Compound & Space group & System & Functional & Remark & Result \\
\hline
o-HfO2 & Pca21, #29 & silicon–silicon complex (Si_{Hf}–Si_{Hf}), charge -1, spin 1/2, about C1 symmetry, nucleus: O with 2 Si at 1.69 to 1.81 Å and 1 Hf at 2.53 Å, 1.69 Å from the atom with the most spin & DD-PBE0 on HSE06 geometries & this charge is never the stable one; the electron may be partly the host's own & isotropic ¹⁷O hyperfine constant A_iso -82.7 MHz; ¹⁷O anisotropic hfi parameter (A∥ − a)/2 -7.97 MHz; net unpaired spin inside the atomic Voronoi polyhedron 0.054 electrons \\
alpha-Al2O3 & R-3c, #167 & zirconium–nitrogen complex (Zr_{Al}–N_{O}), charge +1, spin 1/2, about C1 symmetry, nucleus: O with 4 Al at 1.86 to 1.98 Å, 2.66 Å from the atom with the most spin & r2SCAN on HSE06 geometries & in a test radical the isotropic part was over 25% off the all-electron value & isotropic ¹⁷O hyperfine constant A_iso -5.03 MHz; ¹⁷O anisotropic hfi parameter (A∥ − a)/2 -4.57 MHz \\